Computed values

HSE06+SOC predicts that P substituting for Cu in delafossite YCuO2 in R-3m (1 in 13) has a theoretical widest band gap in the vicinity of the Fermi level of 2.062 eV, a theoretical HOMO-LUMO energy gap ΔEHL of 2.062 eV, a cell spin magnetic moment of 1.999 μ_B, a highest spin magnetic moment among all atomic sites of 0.628 μ_B and a maximum absolute local orbital moment of 0.002 μ_B. Experiment gives undoped YCuO2 (phase not stated) an optical gap of 3.5 eV.
hybrid DFT (HSE06) gives a neutral Zr antisite on the Hf site (site 1 of 2) in ordered Hf0.75Zr0.25O2 in P-42m (24-site supercell) a theoretical widest band gap in the vicinity of the Fermi level of 6.056 eV and a theoretical HOMO-LUMO energy gap ΔEHL of 6.056 eV.
DFT (r2SCAN) gives Bi substituting for Ge (site 7 of 7) in SnSi6Ge7 in Cm (1 in 21) a theoretical widest band gap in the vicinity of the Fermi level of 0.486 eV and a theoretical HOMO-LUMO energy gap ΔEHL of 0.000 eV.
hybrid DFT (HSE06) gives Zn3SSeTe in Imm2 a theoretical widest band gap in the vicinity of the Fermi level of 2.179 eV and a theoretical HOMO-LUMO energy gap ΔEHL of 2.179 eV.